First-principles data

Q: What does rev-vdW-DF2 give for an ordered monolayer of the aminosilane C15H35NSi (O-H* + R-SiMe2(NMe2) → O-SiMe2R* + HNMe2, R = undecyl) on low-cristobalite SiO2(101) with single (non-geminal) silanols at an areal density of 4.9 nm⁻² (2.45 molecules per square nanometre, with 2 in the computational cell) (remark: this kind of calculation missed its lab check; such tilts were far too large)?
A: The average cant angle of the tails, measured from the surface normal is 61.5 degrees.